DFT results

tetragonal CoCu3Sc4 in No. 123, -2.4% biaxial strain in the (001) plane
functional: PBEsol+DMFT
largest persistent d-electron local moment in the paramagnet: 0.259 μ_B
largest instantaneous d-shell magnetic moment: 1.411 μ_B
effective mass enhancement: 1.171

hexagonal Co2Ga3Zr3 in No. 189, +4.5% shear strain between [1-100] and [0001]
functional: PBEsol+DMFT
largest persistent d-electron local moment in the paramagnet: 0.129 μ_B
largest instantaneous d-shell magnetic moment: 1.430 μ_B
effective mass enhancement: 1.147